compound & symmetry & system & functional & remark & result \\
\hline
Cu$_2$La$_3$Zn$_7$ & C2/m & (100)-oriented surface, 8.8 Å thick film & HSE12s & doubtful: it includes the strain energy of another functional's geometry & surface energy 0.91 J/m2 \\
ordered Si$_{0.5}$Ge$_{0.25}$Sn$_{0.25}$ & Fmm2 & (010)-oriented surface, H-terminated 4.8 Å slab & r2SCAN+SOC & doubtful: it includes the strain energy of another functional's geometry & surface energy relative to the bulk and H2 molecules 0.298 J/m² \\
GaMgSc & P$\bar{6}$2m & (10$\bar{1}$0)-oriented surface, 6.0 Å thick film & DFT-HSE06 & doubtful: it includes the strain energy of another functional's geometry & surface energy 1.49 J/m2 \\
CrNb$_5$ & Cmmm & - & MACE-MPA-0 (machine-learned potential) & - & bulk modulus 186 GPa \\